HSE gives the Bi_{Se} defect in 2H-tungsten diselenide (remark: not checked against measurements) a highest stable charge of 0.00 e and a lowest stable charge of -1 e.
r2SCAN with HSE06 band edges gives Sb on Ge's site in diamond-cubic Ge (space group Fd-3m) (remark: this method missed its lab check) a highest stable charge of 1 e and a lowest stable charge of 0.00 e.
HSE gives the Ptᵢ defect in wurtzite gallium(III) nitride (remark: a lower state may be missing; a further charge may be stable; a charge may not be stable; this method missed its lab check) a highest stable charge of 4 e.
HSE predicts that the Ni_{Al} defect in YAG (yttrium aluminum garnet) (site 16a, first coordination shell 6 × O, average site–O distance 1.92 Å) (remark: this method missed its lab check) has a highest stable charge of 1 e and a lowest stable charge of -1 e.
HSE predicts that As on Al's site in zinc-blende AlP (space group F-43m) has a highest stable charge of 2 e and a lowest stable charge of 0.00 e.
r2SCAN with HSE06 band edges gives K on Si's site in alpha-Si3N4 (space group P31c) (on the 6c site with 4 N neighbours at a mean 1.74 Å) (remark: a further charge may be stable) a highest stable charge of 0.00 e and a lowest stable charge of -3 e.
r2SCAN with HSE06 band edges predicts that the Clᵢ defect in tetragonal PTO (remark: a lower state may be missing; the guest may have taken a host atom's site) has a highest stable charge of 1 e and a lowest stable charge of -1 e.
HSE gives Nb-for-Hf substitution in a freestanding 1T-phase HfS₂ monolayer a highest stable charge of 1 e and a lowest stable charge of -1 e.
r2SCAN+rVV10 with HSE06 band edges gives Cl on P's site in In4AsP3 (space group P-43m) (an ordered alloy) a highest stable charge of 2 e and a lowest stable charge of 0.00 e.
r2SCAN+rVV10 with HSE06 band edges predicts that the P_{Sn} defect in α-stannous oxide (remark: this method missed its lab check) has a highest stable charge of 1 e and a lowest stable charge of 0.00 e.
DD-RSH-CAM predicts that interstitial B in 2H-MoS2 (space group P63/mmc) (remark: a lower state may be missing; a charge may not be stable; a further charge may be stable; this method missed its lab check) has a highest stable charge of 3 e.
r2SCAN with HSE06 band edges gives the B_{O} defect in α-gallium(III) oxide (space group R-3c, no. 167) (remark: a further charge may be stable) a highest stable charge of 5 e and a lowest stable charge of -2 e.
HSE gives the Ru_{C} defect in 4H-silicon carbide (site 2a, first coordination shell 4 × Si, average site–Si distance 1.89 Å) a highest stable charge of 2 e.
r2SCAN with HSE06 band edges gives S on O's site in HfSiO4 (space group I41/amd) (remark: a further charge may be stable) a highest stable charge of 4 e and a lowest stable charge of -2 e.
r2SCAN with HSE06 band edges predicts that the Moᵢ defect in ordered Ga₀.₁₂₅Al₀.₈₇₅N (space group Cm, no. 8) (atomically ordered alloy) (remark: a lower state may be missing; the guest may have taken a host atom's site) has a highest stable charge of 5 e.
r2SCAN with HSE06 band edges gives Ni on Ba's site in tetragonal BaTiO3 (space group P4mm) (remark: the perfect host is probably unstable at 0 K; a further charge may be stable; this method missed its lab check) a highest stable charge of 2 e and a lowest stable charge of -1 e.